First-principles data

Calculations on rhombohedral Lu6MoO12 (R-3) (temperature: 300) with r2SCAN yield a c-axis phonon thermal conductivity κph at room temperature (Boltzmann transport equation, r²SCAN meta-GGA) of 3.52 W m-1 K-1.
Calculations on MgV2O5 (Cmcm) (gap: own, wavelength: 248, period: 100, width: 30, height: 150) with r2SCAN, with independent particles yield a n (film, λ = 248 nm) of 2.68 and an optical constant k of the film at 248 nm of 0.55.
Calculations on NaMgBO3 (P63/mmc) with r2SCAN yield a ρ of 2.86 g cm⁻³ and an atomization energy per atom of 5.52 eV per atom.
With r2SCAN, we obtain for hexagonal TiCu3Al2 (P63/mmc, no. 194) a shear modulus of elasticity of 67 GPa and a Young modulus of 174 GPa.
Calculations on CuGa3P2Se2 (P-4m2) with an optimally tuned hybrid with spin-orbit coupling yield a calculated VBM–CBM gap of 1.72 eV.
With r2SCAN, of the electrons alone, at long wavelengths, we obtain for orthorhombic Pr3O4Br (Cmcm, no. 63) a n_max − n_min of 0.019 and a refractive index of 1.971.
Calculations on CaPdBN (P4/nmm) with r2SCAN yield a ΔHf of -1.03 eV per atom.
Calculations on monoclinic TiNb5C6 (C2/m, no. 12) with r2SCAN yield a minimum over directions of the phonon-limited resistivity ρ at room temperature (r2SCAN, with SOC correction if any) of 22.95 uOhm cm.
With r2SCAN, we obtain for tetragonal La5AsS4 (I4/mmm, no. 139) a logarithmic average phonon frequency ω_log in r2SCAN of 14.4 meV and a r2SCAN product λ⟨ω²⟩ of EPC constant and mean square phonon frequency of 108 meV².
With r2SCAN, we obtain for monoclinic Sc7C2Cl10 (C2/m, no. 12) a cell volume per atom of 20.4 Å³ per atom.
Calculations on orthorhombic CuZnGa4 (Pmma, no. 51) with r2SCAN yield a magnetization M of 0.00 μ_B/atom.
With r2SCAN, we obtain for orthorhombic ordered Mg0.6Hg0.4Se (Imm2, no. 44) a shear modulus of elasticity of 16 GPa and a Young modulus of 43 GPa.
Calculations on orthorhombic PrRhIn4 (Pmma, no. 51) with r2SCAN+rVV10, with independent particles yield an optical constant k of the film at 193 nm of 2.16 and a n (film, λ = 193 nm) of 1.01.
Calculations on BiInO4 (Cmmm) with HSE06 yield a HSE06 Fermi surface complexity factor for electrons of 1, a HSE06 electron effective mass along the lightest direction of 0.13 m_e, a HSE06 electron effective mass along the heaviest direction of 0.20 m_e, an assured n-type complexity factor calculated with the HSE06 hybrid functional of 1 and an assured conduction-band density of states effective mass at the HSE06 level of 0.15 m_e.
Calculations on monoclinic ordered GeTe0.5Se0.5 (Pm, no. 6) with HSEsol yield a static dielectric constant ε0 of 51.8.
Calculations on tetragonal GdCuAl3 (I4mm, no. 107) with r2SCAN yield a ρ of 5.50 g cm⁻³, a signed distance to the hull of all other phases (positive above) of -9 meV/atom, an atomization energy per atom of 4.22 eV per atom and a DOS at the Fermi level of 0.25 per eV per atom.